[rVV10] Ge2TeSe in Pmc2_1: formation enthalpy = -0.16 eV/atom
[MS2] Ni2GeSi in Pmc21 (remark: doubtful: it includes the strain energy of another functional's geometry): formation enthalpy = -0.33 eV/atom
[r2SCAN meta-GGA] Hg5S3Se2 in R3m (remark: doubtful: it includes the strain energy of another functional's geometry): formation enthalpy = -0.20 eV/atom
[rVV10] BaSrZrSnO6 in F-43m: formation enthalpy = -2.96 eV/atom
[r2SCAN meta-GGA] HfTiSn2S8 in C2/m: formation enthalpy = -1.02 eV/atom
[DFT (PBE)] BiNbO4 in Pmn21: formation enthalpy = -2.05 eV/atom
[SevenNet-l3i5 (machine-learned potential)] gallium aluminum nitride GaAlN2 in P3m1: formation enthalpy = -0.98 eV/atom
[DFT (PBEsol)] Pb5C4Ge in R3m: formation enthalpy = 1.30 eV/atom
[DFT-LDA] intermetallic Cu4AuAgSn4 in Pm: formation enthalpy = 0.01 eV/atom
[PBE+U] RbFe2P6O18 in P-1: formation enthalpy = -2.53 eV/atom
[PBE+U] cesium manganese iron fluoride Cs3MnFe2F9 in P6_3/mmc: formation enthalpy = -2.85 eV/atom
[DFT (PBEsol)] Ga2NAs in R3m: formation enthalpy = -0.13 eV/atom
[MACE-MPA-0+D3(BJ) (machine-learned potential)] MgSiAs2O8 in Amm2: formation enthalpy = -1.84 eV/atom
[DFT (PBEsol)] rhombohedral perovskite RbGeI3: formation enthalpy = -0.98 eV/atom
[MACE-MPA-0 (machine-learned potential)] indium sodium oxide InNa7O4 in P2/m (remark: doubtful: it relaxed to a cell whose proportions differ from the given one's by over 8%): formation enthalpy = -0.98 eV/atom
[DFT (PBE)] hafnium zirconium titanium oxide HfZrTi2O8 in Pmm2 (remark: doubtful: it includes the strain energy of another functional's geometry): formation enthalpy = -3.16 eV/atom
[DFT (PBEsol)] molybdenum rhenium selenide MoReSe4 in P-6m2 (remark: doubtful: it includes the strain energy of another functional's geometry): formation enthalpy = -0.37 eV/atom
[r2SCAN meta-GGA] tin lead germanide Sn4PbGe5 in R3m: formation enthalpy = 0.11 eV/atom
[DFT (PBEsol)] Ta2Nb2AsP3 in Cm: formation enthalpy = -0.96 eV/atom
[PBE+D3(BJ)] W3TiS4Te4 in Pm: formation enthalpy = -0.53 eV/atom
[r2SCAN+rVV10] intermetallic AuAgSn3 in C2 (remark: doubtful: it includes the strain energy of another functional's geometry): formation enthalpy = 0.01 eV/atom
[DFT (PBEsol)] titanium vanadium molybdenum nitride TiV2MoN4 in P3m1, P3m1 order with 4% unlike pairs: formation enthalpy = -1.25 eV/atom
[vdW-DF-cx] Pb3CGe2 in Cm: formation enthalpy = 0.80 eV/atom
[DFT (PBEsol)] potassium gold manganese fluoride K2AuMnF6 in Fm-3m: formation enthalpy = -2.14 eV/atom